DFT results

[r2SCAN meta-GGA] L12 MnPt3 [Pm-3m], (111) surface, 4.5 Å film (remark: doubtful: it includes the strain energy of another functional's geometry): surface energy per unit area = 1.78 J/m^2
[PW91] orthorhombic tin carbide(001) surface [Pnnm], 7.1 Å thick film (remark: doubtful: it includes the strain energy of another functional's geometry): surface energy per unit area = 0.37 J/m^2
[PET-OMAD-S (machine-learned potential)] monoclinic Al3SiSnY2(010) surface [Cm], 4.1 Å thick film: surface energy per unit area = 1.14 J/m^2
[DFT-LDA] RhNiAs [P4/nmm], (100) surface, 3.6 Å film (remark: doubtful: it includes the strain energy of another functional's geometry): surface energy per unit area = 1.97 J/m^2
[r2SCAN meta-GGA] monoclinic Cu2NbTi(100) surface [P2/m], 4.8 Å thick film (remark: doubtful: it includes the strain energy of another functional's geometry): surface energy per unit area = 2.22 J/m^2
[DFT (PBE)] PbI2 [P42/mnm], (001) surface, 7.1 Å film (remark: doubtful: it includes the strain energy of another functional's geometry): surface energy per unit area = 0.17 J/m^2
[DFT (PBEsol)] tetragonal AgTe2Y(100) surface [P-42_1m], 13.8 Å thick film: surface energy per unit area = 0.52 J/m^2
[DFT (PBEsol)] trigonal Cd2Te3Zn(11-20) surface [P3m1], 6.7 Å thick film: surface energy per unit area = 0.29 J/m^2
[MACE-MPA-0 (machine-learned potential)] B1 indium nitride(110) surface, 11.5 Å thick film: surface energy per unit area = 1.44 J/m^2
[DFT (PBE)] rhombohedral BrKO3(11-20) surface [R3m], 15.1 Å thick film: surface energy per unit area = 0.11 J/m^2
[DFT (PBE)] rhombohedral Li2Zn(11-20) surface [R3m], 7.1 Å thick film: surface energy per unit area = 0.48 J/m^2
[MACE-MPA-0 (machine-learned potential)] awaruite (FeNi3), (111) surface plane, 6.0 Å thick film: surface energy per unit area = 2.15 J/m^2
[SevenNet-l3i5 (machine-learned potential)] orthorhombic C2GeSi3(100) surface [Imm2], 7.8 Å thick film: surface energy per unit area = 1.08 J/m^2
[DFT (PBE)] tetragonal Pb4S3SnTe2(010) surface [I4mm], 12.5 Å thick film: surface energy per unit area = 0.04 J/m^2
[vdW-DF-cx] TaW2Mo3 [Cmm2], (010) surface, 4.5 Å film (remark: doubtful: it includes the strain energy of another functional's geometry): surface energy per unit area = 3.42 J/m^2
[revPBE] orthorhombic Fe2PdPt(110) surface [Pmmm], 4.3 Å thick film (remark: doubtful: it includes the strain energy of another functional's geometry): surface energy per unit area = 1.45 J/m^2